Simulation summary

Q: What does r2SCAN with HSE06 band edges give for interstitial Pd in 3C-silicon carbide (#216) (remark: a lower state may be missing; a further charge may be stable)?
A: The maximum stable charge state, q_max is 2 e and the lowest thermodynamically stable charge state is 0.00 e.

Q: What does r2SCAN meta-GGA give for Cl substituting for Al at the Al₃Sc(111)/N-terminated TiN(111) coincidence interface (one solute atom per 0.87 nm², matched at 1:4 surface cells, rotated by 0°, TiN strained by -3.4% and -3.4%) (remark: this method missed its lab check; an idealized interface, with no sites tried inside the TiN; the fracture surfaces are metastable; the conductor would break within itself first)?
A: The Rice-Wang embrittlement energy per solute atom, signed negative for embrittlers and positive for cohesion enhancers, solute ending up on the Al₃Sc fracture surface is -2.48 eV and the change in ideal work of separation per unit area on solute segregation, solute remaining on the Al₃Sc surface is -0.46 J/m^2.

Task: estimate the r2SCAN+rVV10 result for a top Mn atom (originally bonded to 5 Cl) carrying 1 hfac (the surface has 1 Cl fewer) on (101̄4) MnCl₂ (1.58 nm² cell).
Answer: Bader atomic charge of Mn 1.49 e, overall QTAIM (Bader) charge of the ligands -0.84 e, Mn atom outward displacement 0.38 Å, length of the shortest bond between Mn and a surface atom 2.47 Å and no. of Mn-surface bonds left 4

Q: What does transition-state theory on optB88-vdW//r2SCAN+rVV10 (no better than guessing on published processes) give for the initial uptake of SnCl4 with no inhibitor on bare Si(100), with buckled dimers (p(2×2)) versus methylated amorphous SiO2 (a model of SiOCH), with 2.8 Si-CH3 and 1.4 OH per nm² (precursor at 10 Pa) (remark: r2SCAN+rVV10 missed its lab check on sticking probabilities; first steps on ideal surfaces, not a film's selectivity; one patch of a glass that a learned potential made; the slab may have a lower form; this approach missed its lab check on selectivity; uptake on bare Si may be too high)?
A: The log10 R_uptake(bare Si) − log10 R_uptake(SiOCH) at 250 °C is 5.1, the log10 R_uptake(bare Si) − log10 R_uptake(SiOCH) at 400 °C is 4.9 and the log10 R_uptake(bare Si) − log10 R_uptake(SiOCH) at 550 °C is 4.7.